Calculated properties

Calculations on Li on Cu's site at the intrinsic stacking fault on (111) in copper (Cu) in Fm-3m with RPBE on r2SCAN geometries (remark: not checked against measurements) yield an E_seg at the site nearest the fault plane, negative for binding of -0.017 eV. Calculations on the gas-phase reaction Ni(vtms)(CO)3 → Ni(CO)3 + SiMe3(vinyl) (vtms: vinyltrimethylsilane) with a collision-limit estimate on ωB97M-V//PBE0-D3(BJ) (remark: not checked against measurements; unsure, as CCSD(T) disagrees) yield a maximum possible log10 k∞ at 200 °C, k∞ in s⁻¹ of 11.3 and a maximum possible log10 k∞ at 300 °C, k∞ in s⁻¹ of 12.7. With r2SCAN, we obtain for S on As's site at the Ga core of the perfect 60° dislocation in GaAs in F-43m (Burgers vector 1/2⟨110⟩, line along ⟨110⟩, glide plane (111), core structure: glide set, with a 5/7 ring and a single period, one defect per 16.0 Å of line) a shortest interatomic distance to S at the core in charge state +1 of 2.39 Å, a q_Löwdin(S) at the dislocation core, defect charge q = +1 of -0.09 e, a lowest-energy site to core center distance (q = +1) of 4.2 Å and a percentage excess in Voronoi volume, in the pristine core, at its preferred site in charge state +1 of -4.8 %. With HSE06 ΔSCF on r2SCAN geometries, we obtain for the carbon-vacancy pair (C_{Si}–Vac_{O}) in quartz (silica) in P3221 (charge -2, atom: Si with 3 O at 1.66 to 1.71 Å and 1 C at 1.82 Å, 1.3 Å from the defect) (remark: such values missed their lab check; the frozen core may make Si's shifts 10 to 20% too large) a Si 2p XPS chemical shift relative to the defect-free host of -3.21 eV. With r2SCAN with semicore states, we obtain for an O atom (bonded to 2 In, 1 Ga and 1 Zn at 1.91 to 2.17 Å) in amorphous In-Ga-Zn-O (In:Ga:Zn = 2:2:1) (pristine structure from quench run 7) (remark: such values missed their lab check; a learned potential made the glass) a C_Q(¹⁷O) of 1.22 MHz. Calculations on gaseous V(O)H2⁺ (triplet, rearranged, cation of: dihydridooxovanadium) with ωB97X-D3(BJ) yield a Hirshfeld atomic charge of V of 1.00 e, a Hirshfeld atomic charge of O of -0.21 e, a Hirshfeld charge on each H atom of 0.11 e, a Hirshfeld spin population on the V atom of 2.14, a Hirshfeld spin population on the O atom of -0.19 and a Hirshfeld spin on each H of 0.02. Calculations on Mg in place of one Si atom in the top plane of the Si-terminated MnP-type RhSi(011) surface (lattice constants ordered b < a < c) with rev-vdW-DF2 (remark: this method missed its lab check on pure metals) yield an E_f(Mg_Si) with respect to solid Mg and Si of 0.30 eV and a ΔE_seg (this site minus the equivalent site at 4.2 Å depth) of -1.19 eV. Calculations on the reaction NbCp(CO)4(g) + 2 SiCl4(g) + 29/6 H2(g) → NbSi2(s) + 5/3 CH3CCH(g) + 4 CO(g) + 8 HCl(g) with ωB97M-V with measured sublimation enthalpies and rev-vdW-DF2's formation energy of the solid (remark: this method missed its lab check) yield a ΔHr at 298 K of 8.21 eV. Calculations on the gas-phase dissociative ionization e⁻ + Ir(allyl)(CO)3 → Ir(CO)3 + allyl⁺ + 2 e⁻ with r2SCAN-D4//ωB97X-D3(BJ) (remark: not checked against measurements) yield a thermochemical threshold at 0 K of 10.93 eV. Calculations on a neutral F atom interacting with a neutral Fe atom in vacuum (lowest-lying state found, central collision (b = 0), energy in the centre-of-mass frame) with scalar-relativistic r2SCAN (remark: not checked against measurements) yield a r_min at 1 eV of 1.292 Å, a r_min at 3 eV of 1.248 Å, a r_min at 10 eV of 1.144 Å, a r_min at 30 eV of 0.987 Å, a r_min at 100 eV of 0.755 Å and a r_min at 300 eV of 0.564 Å. With PBEsol ΔSCF on r2SCAN+rVV10 geometries, we obtain for a C atom (bonded to H and 2 C; one of 4 alike) of intact adsorbed benzotriazole on amorphous Al2O3 surface with OH at an areal density of 7.2 nm⁻² (coverage 0.90 × 10¹⁴ cm⁻²) (remark: not checked against measurements; one small patch, and a learned potential made the glass; the surface is metastable, as it has a lower form) a core-level C 1s binding-energy shift (relative to C bonded to H and 2 C in gaseous benzotriazole, 1.38 and 1.40 Å from its heavy neighbours) of -0.04 eV. Calculations on the reaction C6H11O* + H* → C6H12O at a full inhibitor layer of 3-hexyne (bound by hexyne + H* → C6H11*; 2.5 per nm²) on a-HfO2 slab with 6.7 surface OH per nm² (cell footprint 1.19 nm²) with transition-state theory on r2SCAN+rVV10 (remark: this method missed its lab check on layers' densities and losses; one patch of a glass that a learned potential made) yield a log10(net TOF / s⁻¹) at 150 °C, without competing reactions of -0.8, a log10(net TOF / s⁻¹) at 250 °C, without competing reactions of 3.0, a log10(net TOF / s⁻¹) at 350 °C, without competing reactions of 5.5 and a log10(net TOF / s⁻¹) at 450 °C, without competing reactions of 7.3. Calculations on a T-phase (P4mm) KNbO3 (001) layer between two grounded Al (001) contacts (16 cation planes thick, ending in NbO2 below and KO above, fcc Al strained to fit the film, abrupt single-domain model, polarized toward the top interface) with TASK on r2SCAN+rVV10 geometries (remark: not checked against measurements; an electrode reconstructed; sensitive to the k-mesh; carriers spilled into the film in r2SCAN+rVV10, so barriers and fields reflect a pinned band edge, not the interface) yield a normal component of the electric field within the film (negative if directed against the polarisation) of 0.2 MV/cm. Calculations on surface-bound SiHN(CH3)2 on silicon-terminated tetragonal WSi2(112) with optB88-vdW//rev-vdW-DF2 (remark: the same calculation in rev-vdW-DF2 missed its lab check; the surface itself rearranges) yield an E_f (vs. CH4(g), NH3(g), SiH4(g), H2(g)) of 0.40 eV. With r2SCAN with HSE06 band edges, we obtain for S on Ge's site in GeSi3 in P-4m2 (an ordered alloy) (remark: may be too deep; only probably shallow; this method missed its lab check) a donor level (+/0) above Ev of 0.84 eV and a donor ionization energy (+/0) of 0.08 eV. Calculations on an In atom (bonded to 6 O; 3.04 Å from the defect) at interstitial H (charge -1; as H on metal; nearest metals Ga at 1.6 Å, Zn at 3.0 Å, In at 3.0 Å, Zn at 3.1 Å and Ga at 3.2 Å) in amorphous InGaZnO4 (cooled at 270 K/ps) with LAK on r2SCAN geometries (remark: such values missed their lab check, which had only other elements; a learned potential made the glass; usually not the lowest form at this charge; includes a lasting rearrangement of the glass) yield a ¹¹⁵In quadrupolar coupling constant C_Q of 156 MHz. With r2SCAN+rVV10, we obtain for Ta(NtBu)(NEt2)3 adsorbed on a free monolayer of MoS2, with one top S in 16 missing (molecular adsorbate, areal density 0.72 nm⁻²) (remark: the gap nearly closes, so it's sensitive to the cell and method) an energy cost of deforming the surface to its adsorbed geometry of 0.00 eV, an adsorbate deformation energy of 0.03 eV, an interaction energy between the distorted adsorbate and distorted surface of -1.07 eV and a nonlocal dispersion component of E_ads of -0.89 eV. Calculations on rutile TiO2 with 1 B for Ti and 1 Ta for Ti in 8 formula units (lowest arrangement found, stress-free, space group P1, the ideal rutile cell's axes a ≤ b, single domain at 0 K and fixed strain) with r2SCAN+rVV10 with PBEsol's Born charges and ε∞ (remark: this method missed its lab check; seems to include a switch that may be irreversible; the cell is polar, so this may be a frozen ferroelectric's response; undoped rutile TiO2 comes out much too soft) yield an effective k value along b over ±1 MV/cm of 128, an induced polarization along b at 1 MV/cm (stiffer sense) of 8.02 μC/cm², a Wst (1 MV/cm, E ∥ b, stiffer sense) of 3.71 J/cm³, an induced dipole moment per unit volume at 1 MV/cm along the dielectrically softer sense of b of 14.44 μC/cm² and a Wst (1 MV/cm, E ∥ b, softer sense) of 6.04 J/cm³. Calculations on the reaction (EtCp)* → cyclo[C(CHCH3)CHCHCHCH]* + H* on Al/Co-terminated CoAl(110) with optB88-vdW//rev-vdW-DF2 (remark: the same calculation in rev-vdW-DF2 missed its lab check) yield an activation barrier relative to the adsorbed reactant of 0.34 eV. Calculations on the carbon-oxygen pair (C_{i}–O_{i}) in c-silicon (charge +1, spin 1/2, about Cs symmetry, nucleus: Si with 4 Si at 2.33 to 2.36 Å, 5.15 Å from the atom with the most spin, mean of 2 alike) with PBEsol on HSE06 geometries (remark: sensitive to the k-mesh; the isotropic part lacks core polarization) yield a Si-29 contact hyperfine constant of -7.78 MHz and a ²⁹Si dipolar hyperfine coupling T (A∥ = a_iso + 2T) of -1.58 MHz. With PBEsol on r2SCAN geometries, we obtain for vacancy-mediated migration of cobalt in molybdenum monocarbide (MoC) in P-6m2 (on the Mo sublattice, in a pair with one Mo vacancy) (remark: the same calculation in r2SCAN missed its lab check) a diffusion activation energy at constant vacancy concentration of 2.76 eV. With r2SCAN+rVV10, we obtain for polar orthorhombic (Pca21) Hf0.5Zr0.5O2 with N on 6.25% of the anion sites and compensating vacancies on 3.12% of the O sites (stress-free, one quasi-random Hf16Zr16O58N4 cell, uniform polarization reversal with the polar and spacer layers swapping roles) (remark: this method missed its lab check; real films switch at far lower fields) a forward-switching intrinsic Ec, from the steepest gradient of the energy–polarization path of 6.1 MV/cm and an Ec,int from the path's maximum slope, backward direction of 3.3 MV/cm. With ωB97M-V//ωB97X-D3(BJ), we obtain for gaseous FeCpEt(CO) (name: carbonyl(cyclopentadienyl)(ethyl)iron) (remark: a ground state's spin is unsure) a ground-state multiplicity of 1. With scalar-relativistic r2SCAN, we obtain for a neutral Li atom interacting with a neutral Ba atom in vacuum (lowest-energy electronic state found) a HOMO eigenvalue at an interatomic distance of 0.8 Å of -3.21 eV, a HOMO eigenvalue at an interatomic distance of 0.9 Å of -3.34 eV, a HOMO eigenvalue at an interatomic distance of 1 Å of -3.30 eV, a HOMO eigenvalue at an interatomic distance of 1.1 Å of -3.24 eV, a HOMO eigenvalue at an interatomic distance of 1.2 Å of -3.19 eV and a HOMO eigenvalue at an interatomic distance of 1.3 Å of -3.15 eV. With transition-state theory on optB88-vdW//r2SCAN+rVV10, we obtain for HfI4 adsorbed on a full inhibitor layer of acetic acid (bound by AcOH → C2H3O2* + ½ H2; 7.4 per nm²), less one molecule per cell, on clean tungsten (110) surface (cell footprint 1.48 nm², gas pressure set to 10 Pa) (remark: not checked against measurements; with estimated vibrations) a log10 of the equilibrium fractional coverage by the intact molecule at 250 °C, ignoring reactions of -8.6. With r2SCAN-D4//rev-vdW-DF2, we obtain for solid-state IrF6 (molecular crystal, orthorhombic, sp. gr. Pnma, 4 f.u. per unit cell) (remark: the same calculation in rev-vdW-DF2 missed its lab check on differences between like compounds; melting and decomposition are ignored) a base-10 logarithm of the vapor pressure in Pa at -150 °C of -4.2, a base-10 logarithm of the vapor pressure in Pa at -100 °C of 0.8, a base-10 logarithm of the vapor pressure in Pa at -50 °C of 3.6, a base-10 logarithm of the vapor pressure in Pa at 25 °C of 5.9 and a temperature for a sublimation pressure of 1 Torr of 193 K. Calculations on a Zn atom (bonded to 4 O; to 5 O without the defect; 3.06 Å from the defect) at interstitial H (charge +1; as a hydroxyl; nearest metals Zn at 2.3 Å, Ga at 2.4 Å, Zn at 2.9 Å, Zn at 3.0 Å and In at 3.0 Å) in amorphous In-Ga-Zn-O (In:Ga:Zn = 2:1:1) with r2SCAN (remark: not checked against measurements; a learned potential made the glass; the structure isn't a minimum in HSE06; without the cell's charged background, about 0.2 eV higher per unit of positive charge; with the core hole its sign may differ) yield an initial-state Zn 1s binding energy relative to the average for zinc in the defect-free film of 0.15 eV and an initial-state Zn 1s core-level shift (CLS) from the same atom's binding energy in the pristine structure of -0.02 eV. With LAK, we obtain for Ni2CuSn in Fm-3m (r2SCAN structure) (remark: the lattice has imaginary phonons at 295 K in one or more functionals) a ballistic-limit conductance per cross-sectional area, current crossing the (001) plane of 1.06 ×10¹⁵ S/m², a ballistic-limit conductance per cross-sectional area, current crossing the (110) plane of 1.04 ×10¹⁵ S/m² and a ballistic-limit conductance per cross-sectional area, current crossing the (111) plane of 1.07 ×10¹⁵ S/m². With r2SCAN-D4/SMD//B3LYP-D4, we obtain for the aqueous cleavage of the Si-Sn bond of SiH2(OH)-SnH3 (a cluster model of SiGeSn) by water (3 further explicit waters, in pure water, direct path with no adduct) (remark: this method missed its lab check) a Gibbs free energy of the reactant complex relative to the separated reactants at 25 °C of 12.3 kJ/mol, a ΔG(separated reactants → TS1) at 25 °C for Si–Sn cleavage with Si–O formation and H transfer of 43.6 kJ/mol, a relative Gibbs energy ΔG of the intermediate (bond cleaved, incoming group bound to the central atom, 25 °C, separated reactants as zero) of 5.2 kJ/mol, a relative Gibbs energy of TS2 (hydrogen transfer, 25 °C, separated reactants as zero) of 17.2 kJ/mol and a Gibbs free energy change from the separated reactants to the product complex at 25 °C of -66.8 kJ/mol. With r2SCAN+rVV10, we obtain for wurtzite AlN with Zn on 4.17% of the cation sites and Ti on 4.17% of the cation sites (stress-free, one quasi-random Al44Zn2Ti2N48 cell) (remark: this method missed its lab check) a k_t² of 7.0 %. With B3LYP-D4/C-PCM, we obtain for the third transition state in the aqueous cleavage of the In-O bond of In(OH)2(H2O)-OGa(OH)2(H2O) (a cluster model of an oxide of In, Ga, Zn or Sn, such as IGZO or ITO) by H2O2 (keeping its O-O bond) (3 further explicit waters, etchant at 1 mol/L, a path on which the metal first binds the new group; at this point: In-O breaks) an In–O distance to the leaving group of 3.289 Å and a modulus of the imaginary frequency ωi of 63 cm-1. Calculations on thermal (plasma-free) ALD of Mo on Mo(110), MoOF4 + CO chemistry (doses: 10 Pa for 2 s then 100 Pa for 10 s, with 5 s purges) with a mean-field microkinetic model on RPBE//rev-vdW-DF2 (worse than guessing on published processes) (remark: this model missed its lab check; saturation is unsure, as dense layers rebuild the surface; no growth of Mo; that may be false, as this functional puts deposition too far uphill) yield a net growth per cycle (GPC) of Mo at 100 °C of 0.00 atoms/nm², a net growth per cycle (GPC) of Mo at 200 °C of 0.00 atoms/nm² and a net growth per cycle (GPC) of Mo at 300 °C of 0.00 atoms/nm².